{"compound": "tetragonal ordered Hf₀.₅Ti₀.₅O₂", "space_group": "P-42₁m", "system": "(1 0 0) surface, t_film = 9.4 Å", "method": "DFT-PBE", "remark": "doubtful: it includes the strain energy of another functional's geometry", "specific surface energy [J m⁻²]": 0.92}
{"compound": "monoclinic TaNbO₅", "space_group": "Pm", "system": "point defect W_Nb, sublattice concentration 1/4", "method": "optB88-vdW", "remark": "doubtful: it includes the strain energy of another functional's geometry", "ΔE_sub [eV]": 2.17}
{"compound": "Rb3AuO2", "space_group": "R-3c", "system": "neutral O vacancy, 24-atom cell, from the pure elements", "method": "MACE-MPA-0 (machine-learned potential)", "ΔEf [eV]": 3.30}
{"compound": "monoclinic ordered Ge₄.₅Si₁₂.₅P", "space_group": "Cm", "system": "distant dopant pair", "method": "GFN1-xTB (tight binding)", "calculated largest energy gap near the Fermi level [eV]": 0.261, "calculated E_LUMO − E_HOMO [eV]": 0.000}
{"compound": "trigonal Ag₂AuSn", "space_group": "P3m1", "system": "point defect Cd_Ag (next to 9 Ag and 3 Sn), dopant: Cd, 25%", "method": "DFT-PBEsol", "N(E) within ~0.4 eV of EF [states/eV per atom]": 0.327}
{"compound": "orthorhombic InBAlAs₃", "space_group": "Imm2", "method": "PET-OMat-S (machine-learned potential)", "V/N [A^3/atom]": 21.8}
{"compound": "trigonal TiMoSeTe₃", "space_group": "P3m1", "system": "point defect P_Se, sublattice concentration 1/4", "method": "rev-vdW-DF2", "ΔE_sub [eV]": 0.97}
{"compound": "tetragonal ordered Hf₀.₅Zr₀.₂₅Ti₀.₂₅O₂", "space_group": "P-42m", "system": "point defect Tiᵢ⁰, pure-element reservoirs, 24-atom supercell", "method": "PW91", "remark": "doubtful: it includes the strain energy of another functional's geometry", "ΔEf [eV]": 2.10}